Simulation summary

Crystal	Case	Functional	Remark	Result
H_i near the HfO2/SiO2/Si0.75Ge0.25(001) interface (Si0.75Ge0.25 strained to Si)	depth 0.5 Å in Si0.75Ge0.25 from interface 4 between its lower (001) face and SiO2, coordinated by 1 Si at q = +1, by 1 Si at q = -1	TASK	one site in one model; the same calculation in HSE06 missed its lab check	Hubbard U of the defect level, U_eff, with q = 0 as the middle charge state -0.39 eV
interstitial O near the interface of amorphous HfO2 on amorphous In3GaZn2O8	5.9 Å into the amorphous HfO2 from interface 1, bonded to 2 Hf + 1 O at charge +2, bonded to 3 Hf at charge -2	TASK	one site in one model; includes a wider rearrangement of the stack; the defect moves or rebonds away from this site; not converged with the cell's size; the same calculation in HSE06 missed its lab check	Hubbard U of the defect level, U_eff, with q = +1 as the middle charge state -3.68 eV; Hubbard U of the defect level, U_eff, with q = -1 as the middle charge state -0.78 eV
near-interfacial nitrogen vacancy in the Al2O3/GaN(0001) system	GaN side of interface 1, the Ga-face (0001) of GaN facing Al2O3, 1.5 Å in, 4 Ga neighbours	HSE06 hybrid DFT	one site in one model; the defect moves or rebonds away from this site; includes a wider rearrangement of the stack; this method missed its lab check	Hubbard U of the defect level, U_eff, with q = +1 as the middle charge state 2.98 eV; Hubbard U of the defect level, U_eff, with q = 0 as the middle charge state -1.17 eV
near-interfacial nitrogen vacancy in the Si3N4/Si(001) system	4.3 Å from interface 2 in a-Si3N4, coordinated by 3 Si	TASK	one site in one model; the same calculation in HSE06 missed its lab check	Hubbard U of the defect level, U_eff, with q = 0 as the middle charge state 0.97 eV
peroxo species hosting self-trapped holes (charge state +2) in amorphous In-Ga-Zn-O (cation composition 10:1:1)	on atoms within a few Å of an O site at the top of the valence band, originally bonded to Ga at 1.90 Å, Zn at 2.07 Å, In at 2.20 Å, In at 2.27 Å	DD-PBE0	a learned potential made the glass; not checked against measurements, and a related check on crystals missed; a single hole may be bound too weakly; one site in one model	effective correlation energy U_eff -1.00 eV
O interstitial defect in a low-density amorphous InGaZnO4 network (5.24 g cm⁻³)	incorporated as peroxide when the defect charge is 0, one O forming bonds of 2.14 and 2.15 Å to In, the other of 2.04 Å to Zn and 2.28 Å to In	HSE06 (relaxed in HSE06)	a learned potential made the glass; not checked against measurements, and a related check on crystals missed; one site in one model; includes a lasting rearrangement of the glass	effective correlation energy U_eff -0.81 eV
a C dangling bond (backed by three Si) near the interface of SiO2 on the polar faces of 4H-SiC (model 2)	1.0 Å into the 4H-SiC from interface 2, the C face, (000-1), of 4H-SiC against SiO2	TASK	one site in one model; the same calculation in HSE06 failed its lab check	Hubbard U of the defect level, U_eff, with q = 0 as the middle charge state 1.60 eV
N on O's site in amorphous In-Ga-Zn oxide (In:Ga:Zn = 1:1:2)	at an O site originally bonded to Zn at 1.94 Å, Zn at 2.00 Å, In at 2.12 Å, Ga at 2.14 Å	HSE06 hybrid DFT	a learned potential made the glass; not checked against measurements, and a related check on crystals missed; a single hole may be bound too weakly; one site in one model	effective correlation energy U_eff 0.02 eV
oxygen vacancy (V_O) in the vicinity of the β-Ga2O3(-201)/amorphous SiO2 interface	1.4 Å from interface 1 in a-SiO2, coordinated by 2 Si	HSE06 hybrid DFT	one site in one model; not converged with the cell's size; this method missed its lab check	Hubbard U of the defect level, U_eff, with q = +1 as the middle charge state -1.50 eV
oxygen vacancy near the a-Al2O3/a-SiO2 interface	4.7 Å from interface 1 in a-SiO2, coordinated by 2 Si	HSE06 hybrid DFT	one site in one model; a lower state of another sort isn't counted; this method missed its lab check	Hubbard U of the defect level, U_eff, with q = +1 as the middle charge state -2.85 eV
interstitial H near the interface of SiO2 on Si(001) under 1.5% biaxial tension	z = 5.5 Å into a-SiO2 (z = 0 at interface 1), nearest bonded atoms 1 O at q = +1 and 1 Si at q = -1	HISS	one site in one model; the same calculation in HSE06 missed its lab check	Hubbard U of the defect level, U_eff, with q = 0 as the middle charge state -1.37 eV
oxygen vacancy near the a-HfO2/a-InGaZn4O7 interface	at a depth of 4.0 Å in amorphous InGaZn4O7 from interface 1, with 1 In and 3 Zn nearest neighbors	TASK	one site in one model; a nearby site is lower; a lower state of another sort isn't counted; not converged with the cell's size; a lower structure may be missing; the same calculation in HSE06 missed its lab check	Hubbard U of the defect level, U_eff, with q = +1 as the middle charge state -0.93 eV
extra H atom at an interstitial site near the amorphous Al2O3/amorphous In3GaZn2O8 interface	amorphous In3GaZn2O8 layer, 0.5 Å away from interface 1, bonded to 1 oxygen when the charge is +1, and to 1 gallium and 1 zinc when it is -1	HISS	one site in one model; the same calculation in HSE06 missed its lab check	Hubbard U of the defect level, U_eff, with q = 0 as the middle charge state -3.72 eV
peroxo species hosting self-trapped holes (charge state +2) in amorphous In-Ga-Zn-O (cation composition 2:3:1)	on atoms within a few Å of an O site at the top of the valence band, originally bonded to Ga at 1.89 Å, Zn at 2.12 Å, In at 2.24 Å, In at 2.33 Å	HSE06 (relaxed in HSE06)	a learned potential made the glass; not checked against measurements, and a related check on crystals missed; one site in one model	effective correlation energy U_eff -0.39 eV
an O vacancy near the interface of amorphous ZrO2 on amorphous Al2O3	5.4 Å into the amorphous ZrO2 from interface 1, at a site bonded to 3 Zr	r2SCAN meta-GGA	one site in one model; a lower structure may be missing; the same calculation in HSE06 missed its lab check	Hubbard U of the defect level, U_eff, with q = +1 as the middle charge state 0.00 eV
interstitial H near the interface of amorphous Al2O3 on amorphous InGaZnO4	5.2 Å into the amorphous Al2O3 from interface 2, bonded to 1 O at charge +1, bonded to 3 Al at charge -1	HSE06 hybrid DFT	one site in one model; its depth differs with its charge; this method missed its lab check	Hubbard U of the defect level, U_eff, with q = 0 as the middle charge state -3.47 eV